Calculated properties

Formula & Space group & Functional & Result & experiment \\
\hline
CdKRb2Cl5 & Pmm2, no. 25 & r2SCAN+rVV10 & magnetic moment 0.00 μ_B/atom & - \\
Fe2CuO3 & R3m, no. 160 & r2SCAN+U & mass density 5.51 g/cm^3; decomposition energy ΔEd (compound minus competing phases) 150 meV/atom & - \\
BaTl4Te3 & R-3m, no. 166 & hybrid DFT (HSE06) & theoretical band gap 1.00 eV & - \\
CsK4 & I4/mmm & DFT (r2SCAN) & average volume per atom 90.7 A^3/atom & - \\
PdTl2KCl5 & P4/mmm, no. 123 & hybrid DFT (HSE06) & average volume per atom 30.0 A^3/atom & - \\
PbCsCl3 & C2/c, no. 15 & r2SCAN+rVV10 & mass density 4.15 g/cm^3; decomposition energy ΔEd (compound minus competing phases) 72 meV/atom; E_coh 3.33 eV atom⁻¹ & PbCsCl3 (cubic perovskite, Pm-3m): density = 4.168 g/cm³ (323 K, X-ray) \\
CoNpB4 & Pbam, no. 55 & PBEsol, at 300 K with vibrations & PBEsol volume at 300 K including vibrational effects 9.22 A^3/atom & - \\
InAuRb2I6 & C2/m, no. 12 & r2SCAN+rVV10 & average volume per atom 40.9 A^3/atom & - \\